Calculated properties

a free-standing (100) film of 5 cation layers cut from antipolar orthorhombic (Pbca) ZrO2, indexed on a 10.1 × 5.3 × 5.1 Å cell, bare by r²SCAN on r²SCAN+rVV10 geometries (remark: not checked against measurements) → energy of the crystal that it was cut from relative to the bulk monoclinic (P21/c) phase 39.8 meV per cation
unsupported 8-cation-layer HfO₂ (100) slab cleaved from the tetragonal P42/nmc phase, Miller indices referred to a 3.6 × 3.6 × 5.2 Å cell, clean surface by PBEsol on r²SCAN+rVV10 geometries (remark: not checked against measurements) → energy of the crystal that it was cut from relative to the bulk monoclinic (P21/c) phase 134.8 meV per cation
unsupported 4-cation-layer Hf₀.₅Zr₀.₅O₂ (001) slab cleaved from the tetragonal P42/nmc phase, 3.6 x 3.6 x 5.2 Å reference cell for hkl, interleaved Hf and Zr planes, top and bottom surfaces each with 2 H₂O adsorbed per 26 Å² cell by r²SCAN+rVV10 (remark: not checked against measurements) → energy of the crystal that it was cut from relative to the bulk monoclinic (P21/c) phase 94.5 meV per cation